First-principles data

According to ωB97X-D3(BJ), the product complex for the gas-phase ligand-exchange reaction In(CH3)3 + AlCl3 → In(CH3)2Cl + Al(CH3)Cl2 (singlet) has a In-C distance (bond that the reaction breaks) of 4.54 Å, a In-C Mayer bond order (bond that the reaction breaks) of 0.00, a Al-Cl distance (bond that the reaction breaks) of 2.25 Å, a Al-Cl Mayer bond order (bond that the reaction breaks) of 0.74, a In-Cl distance (bond that the reaction forms) of 2.59 Å and a In-Cl Mayer bond order (bond that the reaction forms) of 0.41.

According to r²SCAN, an O atom (bonded to 2 In and 1 Ga; 3.68 Å from the defect) at an O vacancy holding two H (charge +2; as one H on metal and a hydroxyl; the missing O was bonded to 1 Ga and 3 Zn; nearest metals Zn at 1.8 Å, Zn at 1.9 Å, Zn at 2.1 Å, Ga at 2.4 Å and In at 3.4 Å) in a-In–Ga–Zn–O with cation ratio In:Ga:Zn = 1:2:1 (remark: not checked against measurements; a learned potential made the glass; without the cell's charged background, about 0.2 eV higher per unit of positive charge; with the core hole its sign may differ) has an initial-state O 1s binding-energy shift (relative to its element's mean in the defect-free film) of 0.25 eV and an initial-state O 1s binding-energy shift (relative to the same atom without the defect) of 0.26 eV.

At the PBE0-D3(BJ) level, the gas-phase reaction GeBr4 + H2S → GeBr3(SH) + HBr (remark: not checked against measurements) shows a reaction enthalpy at 298 K of 22.0 kJ/mol and a reaction entropy at 298 K and 1 bar of 18 J/(mol K).

According to B2GP-PLYP-D3(BJ)//ωB97X-D3(BJ), the gas-phase dissociation Al(SiMe3)Cl2 → AlCl2 + SiMe3 (remark: not checked against measurements) has a bond dissociation energy at 0 K of 3.07 eV.

At the ωB97M-V/SMD//B3LYP-D4 level, the wet-etch step in which aqueous F⁻ with NH4⁺ cleaves the Si-Si bond of SiH2(SiH3)-SiH3 (cluster model of Si) (3 further explicit waters, etchant at 1 mol/L, its parts already together, associative path) (remark: this method missed its lab check) shows a Gibbs energy of the reactant complex relative to the separated reactants (25 °C) of 30.0 kJ/mol, a Gibbs energy of the first transition state relative to the separated reactants (Si-F forms, 25 °C) of 62.3 kJ/mol, a Gibbs energy of the first intermediate relative to the separated reactants (adduct, 25 °C) of 55.1 kJ/mol, a Gibbs energy of the second intermediate relative to the separated reactants (with the bond broken and a new group on the center, 25 °C) of 95.7 kJ/mol, a Gibbs energy of the third transition state relative to the separated reactants (Si-O forms and 2 H transfers, 25 °C) of 108.1 kJ/mol and a Gibbs energy of the product complex relative to the separated reactants (25 °C) of -26.8 kJ/mol.

According to optB86b-vdW on r²SCAN geometries, Fe interstitial migration in TiSi2 (Fddd, orthorhombic) (axes a < b < c) (remark: not checked against measurements) has a migration barrier (in all three dimensions) of 1.55 eV and a solution energy at the highest saddle (against bulk Fe) of 2.74 eV.

According to r²SCAN, an unsupported 1.07-nm-thick nanosheet with (111) faces, made of NiAl (Pm-3m, cubic) (13 atomic layers, both faces Al-terminated, with 7.1 Cl atoms/nm² adsorbed in an ordered layer on the top face, 300 K, current along [1-21]) (remark: not checked against measurements) has a ballistic conductance per width of 9.29 G₀/nm, a ballistic conductance per cross-sectional area of 0.670 ×10¹⁵ S/m², a ratio to the bulk's ballistic conductance per area of 0.640, a ratio to the bulk's conductivity (at the same constant relaxation time) of 0.505 and a ratio to the clean film's ballistic conductance (along the same crystal direction) of 0.988.

At the r²SCAN level, an Cu atom inserted into amorphous Si2N2O (charge +1, mean over cells' lowest sites) (remark: a learned potential made the glass; the guest binds to a flaw of the glass in some cells) shows a Bader charge of Cu of 0.62 e and a net spin moment of 0 μB.

At the r²SCAN-D4/SMD//B3LYP-D4 level, aqueous-phase Si–N bond cleavage by H2O, aided by F⁻, in the SiN_x model cluster Si(NH2)2(OH)-NHSiH3 (3 further explicit waters, etchant at 1 mol/L, associative path) (remark: this method missed its lab check) shows a Gibbs energy of the fourth intermediate relative to the separated reactants (adduct, 25 °C) of 12.7 kJ/mol, a Gibbs energy of the fifth transition state relative to the separated reactants (Si-N breaks, 25 °C) of 30.7 kJ/mol and a Gibbs energy of the product complex relative to the separated reactants (25 °C) of -18.9 kJ/mol.

According to rev-vdW-DF2//r²SCAN+rVV10, the reaction [C4H9S]* + Ru(EtCp)2 → EtCp* + [C4H9S]Ru(EtCp) (Ru(EtCp)2 = bis(ethylcyclopentadienyl)ruthenium) at a full inhibitor layer of butanethiol (bound by BuSH + OH* → C4H9S* + H2O; 2.7 per nm²), less one molecule per cell, on a-TiO2 with a surface OH coverage of 4.1 per nm² (1.46 nm² cell) (remark: not checked against measurements; a higher saddle may lie on the way; from a constrained structure, not a true saddle; one patch of a glass that a learned potential made; the constraint may raise the top; the products lie above the transition state) has a transition-state energy (relative to the separated reactants) of 1.36 eV.

At the detailed balance with unit sticking on optB88-vdW//rev-vdW-DF2 level, SiCl3OCH3 adsorbed on the (10-12) facet of TaSi2 with Si as the terminating layer (remark: the same calculation in rev-vdW-DF2 missed its lab check on binding energies) shows a log10 of the desorption rate constant in s⁻¹ (200 °C) of 10.8, a log10 of the desorption rate constant in s⁻¹ (300 °C) of 11.8 and a log10 of the desorption rate constant in s⁻¹ (400 °C) of 12.4.

According to B2GP-PLYP-D3(BJ)//ωB97X-D3(BJ), the gas-phase DEA reaction TiF3Cl + e⁻ → TiF3 + Cl⁻ (remark: not checked against measurements) has a thermochemical threshold energy at 0 K of 0.55 eV.